Formula & Space group & Method & Result \\
\hline
HfMnNi6 & P63/mmc & r2SCAN & spontaneous magnetization 0.68 T; spin polarization of the density of states at the Fermi level -28 % \\
C$_{22}$H$_{22}$CoN$_{8}$O$_{6}$S$_{2}$ & P$\bar{1}$ & r²SCAN+rVV10 & spontaneous magnetization 0.056 T \\
LaZr$_{2}$Ga$_{2}$ & I4/mmm & r2SCAN & spontaneous magnetization 0.18 T; spin polarization of the density of states at the Fermi level 6 % \\
SrIn(BO$_{3}$)$_{2}$ & R$\bar{3}$ & r2SCAN & spontaneous magnetization 0.093 T; spin polarization of the density of states at the Fermi level -100 % \\